First-principles data

Task: estimate the PBE result for NbMo2 (space group P-3m1) (remark: doubtful: it includes the strain energy of another functional's geometry).
Answer: formation energy per atom 0.3 eV/atom

Q: What does MACE-MPA-0 (machine-learned potential) give for Li2TaNbO6 (space group R3, no. 146)?
A: The formation energy per atom is -2.8 eV/atom.

Q: What does LDA give for MgPb3O4 (space group I4mm, no. 107)?
A: The formation energy per atom is -1.6 eV/atom.

Task: estimate the LDA result for Al5NP4 (space group Imm2) (remark: doubtful: it includes the strain energy of another functional's geometry).
Answer: formation energy per atom -0.7 eV/atom

Q: What does PBE give for CoAuSi2 (space group Pmc2_1, no. 26)?
A: The formation energy per atom is -0.2 eV/atom.

Task: estimate the optB88-vdW result for La6In8GaGe (space group I4/m, no. 87).
Answer: formation energy per atom -0.6 eV/atom

Q: What does rev-vdW-DF2 give for Sn3PtSe8 (space group P-3m1, no. 164)?
A: The formation energy per atom is -0.3 eV/atom.

Task: estimate the PBEsol result for MoCoSi (space group F-43m, no. 216).
Answer: formation energy per atom -0.3 eV/atom

Task: estimate the LDA result for Si3Ge (space group Imm2, no. 44) (remark: doubtful: it includes the strain energy of another functional's geometry).
Answer: formation energy per atom 0.0 eV/atom

Q: What does MS2 give for GaAs (remark: doubtful: it includes the strain energy of another functional's geometry)?
A: The formation energy per atom is -0.3 eV/atom.
In experiments on GaAs (F-43m), the formation enthalpy is -17 kcal/mol, or -0.369 eV/atom (298 K).

Task: estimate the PBE result for tetragonal WSi2.
Answer: formation energy per atom -0.3 eV/atom
Experiment gives it a formation enthalpy of -0.317 eV/atom.

Q: What does PBE give for Ge4Te3S (space group R3m, no. 160)?
A: The formation energy per atom is -0.1 eV/atom.

Task: estimate the r²SCAN+D3(BJ) result for Zn5S3Se2 (space group C2, no. 5) (remark: doubtful: it includes the strain energy of another functional's geometry).
Answer: formation energy per atom -0.9 eV/atom

Q: What does PBE give for B2 KCl (space group Pm-3m, no. 221)?
A: The formation energy per atom is -1.9 eV/atom.
In the lab, KCl (Fm-3m) shows a formation enthalpy of -436.5 kJ/mol (298 K).

Q: What does PET-OMat-S (machine-learned potential) give for Hf4NiP (space group P4/mcc, no. 124)?
A: The formation energy per atom is -0.6 eV/atom.

Q: What does PBEsol give for YScTaNbO8 (space group P2, no. 3)?
A: The formation energy per atom is -3.3 eV/atom.

Q: What does LAK give for Al3P2As (space group Cm, no. 8) (remark: doubtful: it includes the strain energy of another functional's geometry)?
A: The formation energy per atom is -0.7 eV/atom.

Task: estimate the PBE result for Fe2As (space group P4/nmm) (remark: doubtful: it includes the strain energy of another functional's geometry).
Answer: formation energy per atom 0.0 eV/atom

Task: estimate the PBEsol result for Hf3TiO8 (space group Immm, no. 71).
Answer: formation energy per atom -3.5 eV/atom

Q: What does PET-OMAD-S (machine-learned potential) give for SnGe (space group I-4m2, no. 119)?
A: The formation energy per atom is 0.1 eV/atom.

Q: What does MACE-MPA-0 (machine-learned potential) give for Na3AgGe2S6 (space group P1, no. 1)?
A: The formation energy per atom is -0.7 eV/atom.

Task: estimate the LDA result for a two-dimensional (2D) nanosheet of Ni2PClBr2 (space group Pmm2, no. 25) (1 layer) (remark: doubtful: it includes the strain energy of another functional's geometry).
Answer: formation energy per atom -0.4 eV/atom

Q: What does LDA give for TaGaAs (space group C2, no. 5) (remark: doubtful: it includes the strain energy of another functional's geometry)?
A: The formation energy per atom is -0.3 eV/atom.

Q: What does SevenNet-l3i5 (machine-learned potential) give for Sc8CuAg3Al4 (space group Pm-3m, no. 221)?
A: The formation energy per atom is -0.4 eV/atom.